First-principles data

When an B interstitial at the metastable configuration of the coincidence-lattice interface between Al-terminated θ-CuAl$_{2}$(001) and N-terminated WC-type TaN(0001) (most favorable segregation site, 1 solute per 1.08 nm², supercell with 3:15 surface cells, rotation angle 15°, in-plane strains in TaN of 0.1% and -3.7%) is calculated with DFT-r2SCAN (remark: an idealized interface, with no sites tried inside the TaN; the clean interface may be only metastable; a lower structure may exist), the Bader charge of the B solute is -2.52 e.